First-principles data

We ran DFT (PBEsol) on niobia (space group Pmmn, #59) (+1% uniaxial strain along [001]) and found that its strain energy is 0.920 meV atom⁻¹ and its uniaxial tensile stress (negative in compression) is 2.012 GPa.
When ordered Sc$_{0.5}$In$_{0.5}$N (space group C2/m, #12) (-0.8% uniaxial strain along [001]) is calculated with DFT (PBE), the strain energy is 0.703 meV atom⁻¹ and the uniaxial tensile stress (negative in compression) is -2.133 GPa.
We ran PET-OMat-S (machine-learned potential) on thallium manganese fluoride (space group Pm-3m, #221) (+2.25% uniaxial strain along [001], other dimensions held) and found that its strain energy is 2.377 meV atom⁻¹ and its uniaxial tensile stress (negative in compression) is 2.024 GPa.
We ran PBE+D3(BJ) on aluminum trifluoride (space group Pm-3m, #221) (+1.5% biaxial strain in the (111) plane) and found that its strain energy is 3.209 meV atom⁻¹ and its average in-plane normal stress (+ tensile, − compressive) is 3.016 GPa.
When Mo4Se5Te3 (space group Pm) (-1.5% biaxial strain in the (001) plane) is calculated with DFT (LDA), the strain energy is 6.147 meV atom⁻¹ and the average in-plane normal stress (+ tensile, − compressive) is -3.142 GPa.
We ran PET-MAD-S 1.6 (machine-learned potential) on MgCd$_2$S$_3$ (magnesium cadmium sulfide) (space group P6$_3$mc, #186) (+1% biaxial strain in the (10-10) plane) and found that its strain energy is 1.265 meV atom⁻¹ and its average in-plane normal stress (+ tensile, − compressive) is 0.801 GPa.
We ran MACE-MPA-0 (machine-learned potential) on lanthanum lutetium oxide (space group P2$_1$/m, #11) (-1% biaxial strain in the (001) plane) and found that its strain energy is 1.209 meV atom⁻¹ and its average in-plane normal stress (+ tensile, − compressive) is -1.350 GPa.
When ordered Sn$_{0.5}$Si$_{0.5}$O$_2$ (space group P2$_1$/c, #14) (+1.2% biaxial strain in the (001) plane) is calculated with PET-OMAD-S (machine-learned potential), the strain energy is 3.227 meV atom⁻¹ and the average in-plane normal stress (+ tensile, − compressive) is 4.326 GPa.
When ZrCo$_2$ intermetallic (space group Fd-3m, #227) (+0.5% biaxial strain in the (001) plane) is calculated with EAM (force field), the strain energy is 0.448 meV atom⁻¹ and the average in-plane normal stress (+ tensile, − compressive) is 1.027 GPa.
When TiRu3Al6 (space group Amm2) (+1% biaxial strain in the (010) plane) is calculated with PET-MAD-S 1.6 (machine-learned potential), the strain energy is 2.760 meV atom⁻¹ and the average in-plane normal stress (+ tensile, − compressive) is 3.050 GPa.
We ran GFN1-xTB (tight binding) on boron nitride (space group Fmm2, #42) (-0.75% biaxial strain in the (010) plane) and found that its strain energy is 3.573 meV atom⁻¹ and its average in-plane normal stress (+ tensile, − compressive) is -8.377 GPa.
When ordered AlP$_{0.5}$As$_{0.5}$ (space group R3m, #160) (+2.4% biaxial strain in the (0001) plane, other dimensions held) is calculated with DFT (r2SCAN), the strain energy is 15.24 meV atom⁻¹ and the average in-plane normal stress (+ tensile, − compressive) is 4.488 GPa.
We ran RPBE on Na$_3$OI (space group Pm-3m, #221) (+2.4% biaxial strain in the (001) plane) and found that its strain energy is 3.706 meV atom⁻¹ and its average in-plane normal stress (+ tensile, − compressive) is 1.080 GPa.
We ran PBE+D3(BJ) on SnHgSe$_2$ (tin mercury selenide) (space group Cm, #8) (+0.5% biaxial strain in the (001) plane) and found that its strain energy is 0.193 meV atom⁻¹ and its average in-plane normal stress (+ tensile, − compressive) is 0.229 GPa.
We ran GFN1-xTB (tight binding) on CoPtNi$_2$Si$_4$ (cobalt platinum nickel silicide) (space group Pm, #6) (+2% biaxial strain in the (001) plane, other dimensions held) (remark: doubtful: it relaxed to a cell whose proportions differ from the given one's by over 8%) and found that its strain energy is 9.582 meV atom⁻¹ and its average in-plane normal stress (+ tensile, − compressive) is 5.103 GPa.
We ran SevenNet-l3i5 (machine-learned potential) on Li2FeNi3O8 (space group R-3m) (+0.75% biaxial strain in the (0001) plane) and found that its strain energy is 0.651 meV atom⁻¹ and its average in-plane normal stress (+ tensile, − compressive) is 1.412 GPa.
When K$_2$As$_2$SnS$_6$ (space group P-3, #147) (-0.75% uniaxial strain along [11-20]) is calculated with DFT (PBEsol), the strain energy is 0.258 meV atom⁻¹ and the uniaxial tensile stress (negative in compression) is -0.393 GPa.
When WSTe (space group P-6m2, #187) (+1.2% uniaxial strain along [11-20]) is calculated with PBE+D3(BJ), the strain energy is 1.512 meV atom⁻¹ and the uniaxial tensile stress (negative in compression) is 2.086 GPa.
When ordered Ba$_{0.5}$Sr$_{0.5}$ZrO$_3$ (space group P4/mmm, #123) (+2.4% biaxial strain in the (001) plane) is calculated with DFT (r2SCAN), the strain energy is 17.51 meV atom⁻¹ and the average in-plane normal stress (+ tensile, − compressive) is 7.898 GPa.
We ran DFT (LDA) on 2H-molybdenum ditelluride (space group P6$_3$/mmc, #194) (+1% uniaxial strain along [11-20]) and found that its strain energy is 0.926 meV atom⁻¹ and its uniaxial tensile stress (negative in compression) is 1.205 GPa.
When CrNbCN (space group R3m, #160) (+4.5% shear strain between [11-20] and [1-100]) is calculated with PET-OMat-S (machine-learned potential), the strain energy is 8.806 meV atom⁻¹ and the shear stress τ is 6.157 GPa.
We ran PET-OMAD-S (machine-learned potential) on ordered IrGe$_{0.5}$Si$_{0.5}$ (space group Pmn2$_1$, #31) (-2% uniaxial strain along [100]) and found that its strain energy is 0.452 meV atom⁻¹ and its uniaxial tensile stress (negative in compression) is -0.241 GPa.
When ordered Ba$_{0.5}$Ca$_{0.5}$Al$_{3.5}$Ga$_{0.5}$ (space group P2, #3) (-2% biaxial strain in the (010) plane) is calculated with SevenNet-l3i5 (machine-learned potential), the strain energy is 3.970 meV atom⁻¹ and the average in-plane normal stress (+ tensile, − compressive) is -1.409 GPa.
We ran PET-OMat-S (machine-learned potential) on ZrTaNbN$_3$ (zirconium tantalum niobium nitride) (space group Imm2, #44) (+0.5% uniaxial strain along [100]) and found that its strain energy is 0.197 meV atom⁻¹ and its uniaxial tensile stress (negative in compression) is 1.171 GPa.